DFT results

Task: estimate the LAK with a full core hole on r2SCAN geometries result for an O atom (neighbours Ga at 1.86 Å (which has 4 O), Zn at 1.95 Å (4 O), Zn at 1.97 Å (4 O)) in amorphous In-Ga-Zn oxide (In:Ga:Zn = 2:2:1) (defect-free, quenched sample 5, 1 eV broadening, energy scale calibrated to ZnO's measured peak) (remark: such values missed their lab check; a learned potential made the glass).
Answer: O K-edge XANES onset energy at σ = 0.25 Mb 532.25 eV, O K-edge XAS centroid (528–548 eV) 538.40 eV, O K-edge XAS peak position (1st of 2 peaks) 535.5 eV and O K-edge NEXAFS peak energy (2nd peak out of 2) 538.9 eV

Q: What does TASK give for a near-interface V_Si at Al₂O₃/4H-SiC(0001) (5.9 Å into 4H-SiC from interface 1 (Si face, (0001), 4H-SiC/Al₂O₃), site bonded to 4 C) (remark: one site in one model; the defect moves or rebonds away from this site; the same calculation in HSE06 missed its lab check)?
A: The ε(+2/+1) − E_VBM, 4H-SiC is 1.06 eV, the ε(+1/0) − E_VBM, 4H-SiC is 1.82 eV and the ε(0/-1) − E_VBM, 4H-SiC is 0.98 eV.

Task: estimate the HISS + one-dimensional multiphonon theory with HSE06 coupling result for W at an interstitial site in monoclinic HfO₂ (net magnetization 1 μB (q = +3), 0 μB (q = +2)) (remark: other routes probably dominate; such values missed their lab check badly, and real capture can be far faster).
Answer: electron-capture cross section of the +3 charge state at 300 K, direct multiphonon process 8.5e-22 cm²

Q: What does harmonic transition-state theory on r2SCAN+rVV10//rev-vdW-DF2 give for Si₃H₈* → SiH₃SiHSiH₃* + H* on Co/Si-terminated CoSi(100) with 3.4 preadsorbed CO per nm² (periodic surface cell of 1.17 square nanometres) (remark: the same calculation in rev-vdW-DF2 missed its lab check on clean surfaces' barriers; an adsorbate has partly split; the barrier may be too low, as DFT didn't follow the whole path; the slab's lower magnetic state isn't used)?
A: The log10 of the backward rate constant in site⁻¹ s⁻¹ at 300 °C and unit coverages is 3.4.

Task: estimate the HSE06 on r2SCAN geometries result for an O atom (bonded to 2 In and 1 Ga; 4.00 Å from the defect) at an O vacancy holding one H (charge -1; as H on metal; the missing O was bonded to 4 In; nearest metals In at 1.9 Å, In at 1.9 Å, In at 2.2 Å, In at 2.7 Å and In at 3.9 Å) in amorphous multicomponent oxide with In, Ga and Zn cations in a mole ratio of 4:1:1 (remark: such values missed their lab check; a learned potential made the glass; it may ionize in a larger cell; metals trap two of the electrons, and in HSE06 such forms are almost never as stable as charge +1).
Answer: ¹⁷O quadrupolar coupling constant C_Q 3.32 MHz

Q: What does ωB97M-V//ωB97X-D3(BJ) give for the gas-phase dissociative ionization e⁻ + BMe2Ph → BMePh⁺ + CH3 + 2 e⁻ (remark: not checked against measurements)?
A: The 0 K thermochemical limit for the reaction is 10.10 eV.

Task: estimate the RPBE//rev-vdW-DF2 result for the reaction Ru(chd)(CO)3* → Ru(CO)3* + chd* on Ru(10-15) precovered with 5.9 O per nm² (1.69 nm² cell, chd: 1,3-cyclohexadiene) (remark: the barrier may be far too high, as the path may not begin at the reactant's lowest pose; the layer rearranges into a higher form than its reference, and a lower one may exist; the search may have missed a lower arrangement of the layer; the clean surface was searched harder than the layer; DFT didn't follow the whole path; it binds differently on the clean surface; the clean surface's value is doubtful).
Answer: TS energy shift, covered minus clean surface, gas-referenced 2.04 eV

Task: estimate the PBEsol on r2SCAN geometries result for Fe on Nb's site at the top of the slip by 1/2[1-11] on (110) in Nb (Im-3m) (remark: not checked against measurements; this method finds another magnetic state).
Answer: E_seg at the site nearest the fault plane, negative for binding 0.095 eV

Task: estimate the r2SCAN+rVV10 result for the band of the O-H stretch of OH bonded to Si (2 modes per cell) at the reacting site before the step O-H* + O-Ru(C5H5)* → (O)2Ru* + CpH (earlier: RuCp2 binds at O-H and loses Cp as CpH) on amorphous SiO₂ slab bearing 4.1 OH per square nanometer of surface (slab model with a cell area of 1.5 nm²) (remark: such values missed their lab check in r2SCAN+rVV10; one small patch, and a learned potential made the glass).
Answer: minimum harmonic wavenumber among the band's modes 3839 cm⁻¹ and highest harmonic frequency in the band 3845 cm⁻¹

Task: estimate the LAK on r2SCAN geometries result for an In atom (bonded to 5 O; 3.22 Å from the defect) at interstitial H (charge +1; as a hydroxyl; nearest metals In at 2.7 Å, Zn at 2.7 Å, In at 2.8 Å, In at 2.9 Å and In at 3.2 Å) in non-crystalline In-Zn oxide of metal composition In:Zn = 5:1 (remark: such values missed their lab check, which had only other elements; a learned potential made the glass; includes a lasting rearrangement of the glass).
Answer: ¹¹⁵In quadrupole coupling C_Q (eQV_zz/h) 134 MHz

Q: What does harmonic transition-state theory on RPBE//rev-vdW-DF2 give for the reaction Ni(EtCp)2* → Ni(EtCp)* + (EtCp)* on Al-terminated Ni2Al3(10-11) (remark: DFT didn't follow the whole path; the saddle is mainly another motion than the bond's breaking)?
A: The log10 k_fwd (s⁻¹) at 200 °C is 2.2, the log10 k_fwd (s⁻¹) at 300 °C is 4.2, the log10 k_fwd (s⁻¹) at 400 °C is 5.6, the log10 of the backward rate constant in site⁻¹ s⁻¹ at 300 °C and unit coverages is -20.2 and the reactive sticking coefficient at 300 °C (log10) is -10.2.

Q: What does DD-PBE0 on HSE06 geometries give for Mn on La's site in hexagonal La2O3 (P-3m1) (charge +1, spin 3/2, about Cs symmetry, nucleus: O with 1 Mn at 1.76 Å and 3 La at 2.41 to 2.44 Å, 1.76 Å from the atom with the most spin) (remark: this charge is never the stable one)?
A: The ¹⁷O hyperfine coupling (A_xx + A_yy + A_zz)/3 is -1.58 MHz, the anisotropic ¹⁷O hyperfine coupling constant b (A∥ = a + 2b) is 6.93 MHz, the ¹⁷O quadrupole coupling constant is -6.20 MHz and the spin-up minus spin-down electron count in the atom's Voronoi cell is 0.013 electrons.

Task: estimate the hybrid DFT (HSE06) result for the Ga-Li pair (Ga_Al–Li_Al) in AlN (charge -1, spin 1/2, about Cs symmetry, nucleus: N with 3 Al at 1.82 to 1.84 Å and 1 Li at 1.95 Å, 3.36 Å from the atom with the most spin).
Answer: nitrogen-14 hyperfine interaction tensor eigenvalue closest to zero 0.35 MHz, nitrogen-14 hyperfine interaction tensor eigenvalue with the middle absolute value 0.36 MHz, ¹⁴N HFC tensor principal value of greatest magnitude 4.05 MHz and core polarisation term of the ¹⁴N isotropic HFCC -1.10 MHz

Q: What does r2SCAN ΔSCF on r2SCAN+rVV10 geometries give for a surface Si atom (bonded to 3 Si, and to C of the adsorbate; 1.1 Å below the adsorbate-free surface's top heavy atom) beside reacted AlMe3 (split into C2H6Al (on Si) and CH3 (on Si)) on bare Si(111) reconstructed 2×2 with adatoms and rest atoms (adsorbed at a surface density of 0.65 × 10¹⁴ per cm²) (remark: its lab check passed, but had no case like this; the real surface's full reconstruction is left out; other products may be lower)?
A: The binding energy E_b of the silicon 2p3/2 level with respect to the vacuum level of the surface without adsorbates (calibrated to one measured line) is 104.13 eV, the Si 2p3/2 binding energy shift relative to the substrate peak is 0.06 eV, the initial-state part of BE(Si 2p3/2) − BE(substrate Si 2p3/2) is -0.18 eV and the core-hole screening contribution to the Si 2p3/2 BE shift relative to the substrate signal is 0.24 eV.

Q: What does r2SCAN+rVV10 give for the reaction OH* + tBuOH → OtBu* + H2O (surface group's replacement) on hydroxylated rutile-SnO₂(110) carrying 4.7 terminal OH nm⁻² and 4.7 bridging OH nm⁻² (1.29 nm² simulation cell) (remark: sensitive to the slab's thickness)?
A: The Sn-O bond length of the newly formed bond in the product is 2.04 Å.

Q: What does RPBE on r2SCAN geometries give for Na in solid solution in ZrB₂ (P6/mmm) (chemical-potential range limited by precipitation of the pure elements or by vacancies forming spontaneously, without other compounds as competing phases) (remark: the same calculation in r2SCAN missed its lab check; may not be converged with the cell's size; this route is in doubt)?
A: The equilibrium activation energy Q for diffusion via Zr vacancies in the Zr-rich limit, measured from its lowest-energy site is 10.23 eV and the Q (V_Zr mechanism, equilibrium, B-rich, from the most stable site) is 7.25 eV.